Simulation summary

bare TiN(100) versus amorphous Si3N4 with 4.3 NH2 and 4.3 NH per nm², initial uptake of bis(ethylcyclopentadienyl)ruthenium after the inhibitor thiophene (100 Pa; a layer with a one-molecule gap in each cell wherever it stays), precursor at 10 Pa by transition-state theory on r2SCAN+rVV10 (no better than guessing on published processes) (remark: this method missed its lab check on sticking probabilities; first steps on ideal surfaces, not a film's selectivity; one patch of a glass that a learned potential made; the limits are for a further step that takes 1 s or no time; the slab has a lower form; this approach missed its lab check on selectivity) -> lower end of the estimated range of log10 of the TiN(100) versus Si3N4 uptake-rate ratio at 150 °C 16.6, lower end of the estimated range of log10 of the TiN(100) versus Si3N4 uptake-rate ratio at 250 °C 13.5, upper end of the estimated range of log10 of the TiN(100)-to-Si3N4 uptake rate ratio at 150 °C 21.8, upper end of the estimated range of log10 of the TiN(100)-to-Si3N4 uptake rate ratio at 250 °C 17.7